GGA-PBEsol run on K3 Mn2 O8 in R-3m, neutral V_O center (2-fold site), 26-atom simulation cell, with respect to the elemental phases finished: energy of formation = 2.8 eV
BEEF-vdW run on Co1 Ir2 Zn1 in P4mm, (110)-oriented surface, slab thickness = 3.8 Å finished: net magnetic moment μ = 0.7 μB per atom
HSE run on orthorhombic ZnSiN2 in Pna21, Br substituting for N (site 1 of 2), 12.5% Br (remark: doubtful: the cells may differ in a second way, such as a distortion that only some of them made, so their differences needn't come from the stated change) finished: avg. dopant–NN distance (2 neighbors) = 2.364 angstrom
r²SCAN run on Al1 As4 Cd4 Ga3 S4 in R3m finished: formation energy from the elements = -0.7 eV per atom
GGA-PBEsol run on Ge1 Rb2 Zn1 in Cmcm, (010)-oriented surface, slab thickness = 19.6 Å finished: surface energy γ = 0.4 J/m²
TM run on Zr3TaSi2 in Fmm2, W substituting for Ta, 1 in 6 finished: DOS within ~0.4 eV of E_F = 0.479 states/eV per atom
HSE run on Sc4FeCo3, (100) film, about 9 Å thick ({110} on the underlying cubic axes), with Ru for the outermost Co (remark: doubtful) finished: electron work function = 4.1 eV
GGA-PBEsol run on Au1 In1 Pd4 in C2/m, (010)-oriented surface, slab thickness = 3.9 Å finished: electron work function = 5.0 eV
SCAN+rVV10 run on ordered Hf1.5Zr0.5Pd in P4mm, (110)-oriented surface, slab thickness = 4.6 Å finished: electron work function = 4.1 eV
r²SCAN run on plattnerite (lead dioxide), (001)-oriented surface, slab thickness = 8.5 Å finished: electron affinity = 6.6 eV
revTPSS run on Mg6 S1 Se2 Te3 in P31m finished: V/N = 29 A^3/atom
HSEsol run on ordered HfS1.5Se0.5, neutral V_Hf center (next to 3 S and 3 Se) in a sheet, 36-site supercell (remark: doubtful) finished: cell spin magnetic moment = 1.999 μB
rev-vdW-DF2 run on HfTaS2Se2 in P3m1, Cl substituting for S (next to 3 Hf), 1 in 8 finished: DOS within ~0.4 eV of E_F = 0.418 states/eV per atom
HSE run on Ga1 Nb1 Zn1 in P4/nmm, (001)-oriented surface, slab thickness = 13.6 Å (remark: doubtful: it includes the strain energy of another functional's geometry) finished: surface energy γ = 2.1 J/m²
r2SCAN+rVV10 run on Mg1 Ti1 in P4/nmm, (101)-oriented surface, slab thickness = 13.7 Å finished: electron work function = 3.7 eV
HSE run on HfSnPtS6 in P312, sheet, 2 layers finished: theoretical electronic band gap = 2.4 eV